Simulation summary

Task: estimate the DFT-HSE06 result for Si_i (intralayer) in free-standing monolayer 2H-MoSe$_2$ (remark: the same atoms are lower as another defect; such sites, shapes and spins missed their lab check).
Answer: N_↑ − N_↓ (q = -1) 1 μB, Si–Mo bond length to the nearest neighbor (q = -1) 2.28 Å and Bader charge on Si (q = -1) 1.69 e

Q: What does ωB97M-V//ωB97X-D3(BJ) give for the gas-phase reaction Hf(N(CH3)2)3Cp + cyclo[CH2SiH2CH2SiH2] → Hf(CH2SiH2CH2SiH2N(CH3)2)(N(CH3)2)2Cp (second reactant: a molecular model of a carbosilane ring of two Si; surface modeled: a low-k organosilicate) (remark: another of the model's groups binds in the highest saddle, which may lie too low)?
A: The Eckart κ(T) for the highest transition state at T = 100 °C is 1, the Eckart κ(T) for the highest transition state at T = 200 °C is 1, the Eckart κ(T) for the highest transition state at T = 300 °C is 1 and the Eckart κ(T) for the highest transition state at T = 400 °C is 1.

Task: estimate the LC-ωPBE-D3(BJ)/SMD//B3LYP-D4 result for rupture of the Si–O bond of Si(OH)$_3$-OSi(OH)$_3$ (a molecular model of SiO$_2$) on water attack assisted by 1,2-diaminoethane in aqueous medium (associative pathway, 3 additional explicit waters, etchant concentration 1 mol/L) (remark: this method missed its lab check).
Answer: Gibbs free energy barrier at 25 °C (largest rise from the reactants or any preceding minimum) 45.5 kJ/mol and log10 of the per-bond transition state theory rate in s⁻¹ at 25 °C in 1 M etchant 4.8

Task: estimate the r2SCAN+rVV10 result for Cu(111) with adsorbed Fe(CO)$_5$ and no other surface species or termination layer (associative (non-dissociative) adsorption at 1.14 nm⁻²) (remark: at best metastable, as a reacted form is lower in r2SCAN+rVV10).
Answer: closest-contact distance between adsorbate Fe and surface Cu atoms not bonded to each other 3.71 Å and largest Δd(Fe-C) on adsorption 0.014 Å

Q: What does DFT-r2SCAN give for polar orthorhombic (Pca21) ZrO2 with Ce on 6.25% of the cation sites ((111) film at 0% biaxial strain, one quasi-random Zr30Ce2O64 cell, lowest unconstrained path found for polarization reversal in 32 formula units) (remark: not checked against measurements)?
A: The energy barrier for polarization reversal is 30.5 meV per formula unit.

Q: What does DFT-r2SCAN give for a Ga atom (bonded to 4 O; 2.62 Å from the defect) at interstitial H (charge -1; as a hydroxyl; nearest metals Zn at 2.4 Å, Zn at 2.4 Å, Ga at 2.6 Å, In at 2.9 Å and In at 3.5 Å) in amorphous InGaZnO4 of low density (5.24 g/cm³) (remark: such values missed their lab check; a learned potential made the glass; it may ionize in a larger cell; metals trap two of the electrons, and in HSE06 such forms are almost never as stable as charge +1)?
A: The ⁷¹Ga quadrupole coupling C_Q (eQV_zz/h) is 11.2 MHz and the η$_Q$ is 0.25.

Q: What does transition-state theory on optB88-vdW//r2SCAN+rVV10 give for MoCl5 adsorbed on a full inhibitor layer of acetic acid (bound by AcOH → C2H3O2* + ½ H2; 7.2 per nm²) on clean Pt(111) surface (10 Pa gas pressure, 1.67 nm² cell) (remark: not checked against measurements; each molecule is taken to wait as the bound ion; the adsorbed precursor is ionized, so this holds only at about one per cell; with estimated vibrations)?
A: The log₁₀ of the equilibrium fractional surface coverage of the undissociated molecule at 400 °C, reactions excluded is -3.7.

Q: What does optB88-vdW//PBE0-D3(BJ) give for the gas-phase reaction RhF5 → RhF4 + F (remark: not checked against measurements)?
A: The Δ$_r$H(298 K) is 211.8 kJ/mol.

Q: What does DFT-HSE06 give for Cr on Zr's site in monoclinic ZrO2 in P21/c (in its lowest form at each charge) (remark: the supercell may bias an open shell's anisotropy; not checked against measurements)?
A: The lowest principal elastic dipole moment at charge 0 (positive sign: defect expands the lattice) is -14.1 eV, the middle principal value of the elastic dipole tensor P$_{ij}$ at q = 0 (positive = expands the crystal) is -6.7 eV and the elastic dipole tensor, max. principal value (q = 0, > 0 for expansion) is 0.1 eV.

Task: estimate the optB88-vdW//r2SCAN+rVV10 result for the reaction O-H* + Ru(EtCp)(dmpd) → O-Ru(EtCp)* + Hdmpd (Ru(EtCp)(dmpd) = (2,4-dimethylpentadienyl)(ethylcyclopentadienyl)ruthenium) at a full inhibitor layer of butylphosphonic acid (bound by BuPO3H2 + OH* → PC4H10O3* + H2O; 0.7 per nm²) on SiOCH, modeled as methylated amorphous SiO$_2$ with 2.8 Si-CH$_3$ and 1.4 OH per nm² (A = 1.45 nm² per cell) (remark: not checked against measurements; one patch of a glass that a learned potential made; the slab may have a lower form; the top may be a constrained point on the way into the layer).
Answer: E$_{TS}$ − E(separated reactants) 1.02 eV and ΔE$_{TS}$ = E$_{TS}$(with inhibitor) − E$_{TS}$(without inhibitor), best site on each surface 0.90 eV

Task: estimate the ωB97M-V without VV10//ωB97X-D3(BJ) result for gaseous SeI3 (name: selenium triiodide).
Answer: dipole moment 1.10 D

Q: What does DFT-r2SCAN give for an O atom (bonded to 3 In and 1 Ga; 2.95 Å from the defect) at interstitial H (charge -1; as H on metal; nearest metals Ga at 1.7 Å, In at 2.0 Å, Ga at 2.7 Å, In at 3.3 Å and In at 3.3 Å) in In-Ga-O in the amorphous phase (In:Ga at. ratio 1:1) (remark: such values missed their lab check; a learned potential made the glass; usually not the lowest form at this charge)?
A: The C_Q (e²qQ/h) of ¹⁷O is 1.87 MHz and the η$_Q$ is 0.49.

Task: estimate the rev-vdW-DF2//r2SCAN+rVV10 result for the reaction N-H* + Si(nPr)Cl3 → N-Si(nPr)Cl2* + HCl (Si(nPr)Cl3 = trichloro(propyl)silane) on amorphous Si3N4 with 4.3 NH2 and 4.3 NH per nm² (1.16 nm² cell) (remark: r2SCAN+rVV10 missed its lab check on barriers; its edge-sharing tetrahedra may be unusually reactive; one patch of a glass that a learned potential made; the slab has a lower form).
Answer: activation barrier from the adsorbed state 0.50 eV and E$_{TS}$ − E(separated reactants) -0.11 eV

Q: What does LDA + Landauer transport give for the (10$\bar{1}$4)[1$\bar{2}$10] symmetric tilt GB in hcp Ti (remark: the same calculation in r2SCAN missed its lab check; its magnetic state is unsure)?
A: The RA is 2.25 fΩ m², the average reflection probability R is 61.4 % and the Landauer G/A is 0.2734 ×10¹⁵ S/m².

Q: What does r2SCAN+rVV10 give for gadolinium-doped tetragonal HfO$_2$ (space group P42/nmc) with Gd on 6.25% of its cation sites and compensating vacancies on 1.56% of its O sites (epitaxial constraint: polar phase (111), biaxial strain -3%, orientation of lowest energy for this phase, 1 SQS, Hf$_{30}$Gd$_2$O$_{63}$) (remark: the tetragonal cell is distorted, and is tetragonal only on average)?
A: The average effective coordination number of Gd is 7.4, the average first-shell bond length of Gd is 2.335 Å, the average effective coordination number of Hf is 6.3, the average first-shell bond length of Hf is 2.118 Å, the average effective coordination number of O is 3.3 and the average first-shell bond length of O is 2.128 Å.

Task: estimate the r2SCAN+rVV10 result for SiH2(NMe2)2 adsorbed on Si(100)-(2×1), with one OH and one H on each dimer, and every OH on the same side of the row (coverage 0.85 per nm², intact).
Answer: sum of the net atomic Bader charges over the adsorbate 0.09 e and vacuum level shift ΔE$_{vac}$ due to adsorption -0.50 eV